Ba2CaF6 [Immm, orthorhombic], O replacing F, 8l site at (0, 0.23, 0.15) | r2SCAN with HSE06 band edges | zero phonon line (electron capture at charge 0): 4.59 eV | relaxation energy (electron capture at charge 0): 1.53 eV | mean phonon energy (electron capture at charge 0): 35 meV | lower bound on the Huang Rhys factor (electron capture at charge 0): 43.7 | classical barrier to nonradiative capture (electron capture at charge 0): 1.53 eV | emission peak if radiative (electron capture at charge 0): 3.06 eV